{"compound": "Fe5O8Tl", "space_group": "C2/m", "method": "PBE+U", "volume [Å³ per atom]": 12.1}
{"compound": "Mg3O4Zn", "space_group": "Pmmm", "system": "ε_[100] = -3%, uniaxial", "method": "WC", "volume [Å³ per atom]": 9.4}